Simulation summary

With an optimally tuned hybrid with spin-orbit coupling, we obtain for CuAu-ordered CuAlSe2 a theoretical band gap of 2.14 eV. In the lab, CuAlSe2 (chalcopyrite, I-42d) shows a band gap of 2.7 eV (direct). With HSE06 hybrid DFT, we obtain for pyrite-type MgSe2 a theoretical band gap of 2.67 eV. Calculations on orthorhombic Tl3SbO7 (Cmcm) with HSE06 hybrid DFT yield a theoretical band gap of 0.30 eV. Calculations on tetragonal ordered Mg0.75Cd0.25Se (I-42m) with G0W0 with spin-orbit coupling yield a theoretical band gap of 3.72 eV.